cubic Tl$_{4}$CdPu$_{3}$O$_{12}$ (Im-3m) was studied in r2SCAN meta-GGA, where its effective density of valence states at 300 K equals 4e+19 per cm³, its distance to the next valence band of its spin equals 0.21 eV and its distance to the valence top of the other spin equals 0.73 eV.